First-principles data

According to LDA, TiSiO4 (P-6m2) (+3% uniaxial strain along [1-100], other dimensions held) (remark: doubtful) has a m$_h$* (harmonic average over directions) of 1.701 m₀.
At the WC level, Mg2CdZnO4 (Pm) shows a m$_h$* (harmonic average over directions) of 0.817 m₀.
At the PBEsol level, InAl$_2$P$_3$ (P3m1, no. 156) shows a m$_h$* (harmonic average over directions) of 0.298 m₀, a Voigt–Reuss–Hill shear modulus of 40.24 GPa, a VRH Young's modulus of 103.2 GPa, an elastic stiffness constant C$_{11}$ of 140.4 GPa and an elastic stiffness constant C$_{12}$ of 52.29 GPa.
According to PBEsol, OsSbSe (P21/c) (remark: doubtful) has a m$_h$* (harmonic average over directions) of 0.721 m₀.